DFT results

With r2SCAN+rVV10, we obtain for hexagonal Pm(0001) grown on SiC(110) (F-43m) a smallest cross-interface atomic separation of 2.32 Å and an interfacial dipole energy of -1.95 eV.
Calculations on cubic Fe(100) grown on grossite CaAl4O7(100) with r2SCAN+rVV10 yield a smallest cross-interface atomic separation of 1.90 Å and an interfacial dipole energy of 1.30 eV.
With r2SCAN+rVV10, we obtain for trigonal Sb2Te(0001) grown on rhombohedral KLuS2(10-11) a smallest cross-interface atomic separation of 3.22 Å and an interfacial dipole energy of 1.04 eV.
With r2SCAN+rVV10, we obtain for fluorite-type PrH2(110) grown on pyrochlore La2Zr2O7(110) a smallest cross-interface atomic separation of 2.10 Å and an interfacial dipole energy of -0.58 eV.